First-principles data

Within r²SCAN on HSE06 geometries, Cl on O's site next to interstitial O in monoclinic ZrO2 in P21/c (charge -2, spin 1/2, on the O site with 3 Zr at a mean 2.09 Å, about C1 symmetry, nucleus: Zr with 7 O at 2.06 to 2.28 Å, 3.15 Å from the atom with the most spin) (remark: hardly checked against measurements for such a metal; the orbital term is left out, and may be large; the isotropic part lacks core polarization; in a test radical the isotropic part was over 25% off the all-electron value) is found to have a ⁹¹Zr dipolar hyperfine term T (A∥ = a_iso + 2T) of -5.55 MHz. Within DD-PBE0 on HSE06 geometries, Mg on Si's site next to Sc on Si's site in 4H-SiC in P63mc (4H polytype, charge 0, spin 3/2, on the hexagonal site of Si and the quasi-cubic site of Si, about Cs symmetry, nucleus: C with 2 Si at 1.82 Å, 1 Mg at 2.08 Å and 1 Sc at 2.10 Å, with the most spin) (remark: the ground state is unsure) is found to have an isotropic ¹³C hyperfine coupling constant of 12.4 MHz, an axial component b of the carbon-13 hyperfine tensor (A∥ = a + 2b) of 16.9 MHz and an atomic spin population (Voronoi partitioning) of 0.587 electrons.